First-principles data

Within LAK on r2SCAN geometries, an O atom (bonded to 2 In and 1 Ga; to 1 In and 2 Ga without the defect; 2.51 Å from the defect) at an O vacancy with one H 3.0 Å away (charge +1; as H on metal; the missing O was bonded to 2 In and 2 Ga; the metals nearest to the vacant site are In at 2.2 Å, Ga at 2.4 Å, Ga at 2.4 Å, In at 2.8 Å and Ga at 3.4 Å) in amorphous indium gallium oxide with an atomic In:Ga ratio of 1:1 (remark: such values missed their lab check; a learned potential made the glass) is found to have a quadrupole coupling C_Q of ¹⁷O of 4.19 MHz.
An O atom (bonded to 4 In; 3.84 Å from the defect) at an O vacancy (charge +2; the missing O was bonded to 4 In; nearest metals In at 2.0 Å, In at 2.2 Å, In at 2.3 Å, In at 2.3 Å and Ga at 3.4 Å) in amorphous In-Ga-Zn-O (In:Ga:Zn = 10:1:1) was studied in LAK on r2SCAN geometries (remark: such values missed their lab check; a learned potential made the glass), where its quadrupole coupling C_Q of ¹⁷O equals 2.98 MHz.